* CO on Mo(111), 1.2 nm² cell: optB88-vdW//rev-vdW-DF2 (remark: the surface itself rearranges; at best metastable in rev-vdW-DF2; lies above a mixture of thinner and denser layers in rev-vdW-DF2) average adsorption energy per adsorbate at a coverage of 18.3 nm⁻² (negative if bound) -0.99 eV